Calculated properties

Within PBEsol, Ti₃Fe (space group Immm) is found to have a lowest zone-centre optic mode frequency (negative when imaginary) of 153.8 cm⁻¹.
MnCo₂CuN (space group P4/mmm) was studied in PBEsol, where its lowest zone-centre optic mode frequency (negative when imaginary) equals 119.7 cm⁻¹.